* Ag2S in Cmcm, (010) surface, 14.8 Å film: r2SCAN meta-GGA specific surface energy 0.27 J/m²